Calculated properties

[r2SCAN] MnCo3Si4 (space group R3): maximum magnetic moment on an individual atom = 0.61 Bohr magnetons, μ0M = 0.27 T, abs((N_↑ − N_↓)/(N_↑ + N_↓)) at EF = 41 %, min(E_non-FM) − EFM = 26 meV per magnetic atom